DFT results

## w-BN in P63mc
DFT (PBEsol) results
remark: doubtful: it includes the strain energy of another functional's geometry
energy relative to the P$\bar{6}$m2 phase: -17.10 meV/atom